{"compound": "SrPb2Te3", "space_group": "P-3m1", "system": "neutral Te vacancy (next to 6 Pb), 24-atom cell", "method": "r2SCAN+rVV10", "calculated widest gap near the Fermi level [eV]": 0.948, "calculated gap between filled and empty levels [eV]": 0.948}
{"compound": "K3BAs2", "space_group": "C2/c, #15", "system": "S_{As} defect, 1 in every 8 substituted", "method": "r2SCAN+D3(BJ)-ATM", "remark": "doubtful: it includes the strain energy of another functional's geometry", "substitution energy [eV]": -0.49}
{"compound": "NbAu", "space_group": "P4/mmm", "system": "(110) surface, 10.0 Å film", "method": "mBEEF", "density of states within about 0.2 eV of the Fermi level [states/eV per atom]": 0.691}
{"compound": "Hf2MnIn2S6", "space_group": "C2/m, #12", "method": "LAK", "largest spin moment on one atom [μB]": 4.403}
{"compound": "RuNb2Ta2", "space_group": "I4/mmm, #139", "system": "Ti_{Ta} defect, 1 in every 10 substituted", "method": "r2SCAN", "density of states within about 0.4 eV of the Fermi level [states/eV per atom]": 0.638}
{"compound": "Sr3BaSb2O", "space_group": "I4mm, #107", "method": "HSE06", "calculated band gap [eV]": 1.40}
{"compound": "In3MoZr4", "space_group": "P4/mmm, #123", "system": "Zr_{Mo}⁰ defect, 32-atom cell, chemical potentials of the pure elements", "method": "PBEsol", "formation energy [eV]": 0.59}
{"compound": "CV2", "space_group": "P-3m1, #164", "system": "F_{C} defect, 1 in every 9 substituted", "method": "r2SCAN+SOC", "density of states within about 0.4 eV of the Fermi level [states/eV per atom]": 0.617}